DFT results

According to rev-vdW-DF2//r²SCAN+rVV10, the reaction Mo(NtBu)2(NMe2)2 → Mo(NtBu)2(NMe2)* + NMe2* (Mo(NtBu)2(NMe2)2 = bis(tert-butylimido)bis(dimethylamido)molybdenum) at a full inhibitor layer of bis(dimethylamino)dimethylsilane (bound by SiMe2(NMe2)2 → SiC4H12N* + C2H6N*; 1.3 per nm²) on clean W(110) (1.48 nm² cell) (remark: not checked against measurements; a product has no bond to the surface, and might desorb; the inhibitors move aside, over an unknown barrier) has a reaction energy (from the separated reactants to the adsorbed products) of 0.48 eV.
At the RPBE//rev-vdW-DF2 level, cyclo[CCCH2CH2CCHCH2CH]* + O* → cyclo[CCCH2CH2CCCH2CH]* + OH* on Rh(211) (remark: not checked against measurements) shows a reaction energy (each species adsorbed separately) of -0.55 eV.
At the r²SCAN with semicore states level, a Zn atom (bonded to 4 O at 1.88 to 2.06 Å) (the higher in coupling of 2 such) in non-crystalline In–Ga–Zn oxide with [In]:[Ga]:[Zn] = 2:1:1 (defect-free, quenched sample 3) (remark: such values missed their lab check; a learned potential made the glass; the sign means little, as η is near 1) shows a quadrupole coupling C_Q of ⁶⁷Zn of -21.0 MHz.
At the RPBE level, a Si dangling bond (backed by two N and one O) near the interface of Si2N2O on Si(001) (3.4 Å into the amorphous Si2N2O from interface 2, total charge 0, reaction: Si-H + HF → Si-F + H2) (remark: one path at one site in one model; not checked against measurements) shows an energy of the transition state relative to the neutral passivated site alone and HF in the gas of 2.10 eV, an energy of the final state relative to the neutral passivated site alone and HF in the gas of 0.08 eV and a reaction energy from separated reactants to separated products of -0.53 eV.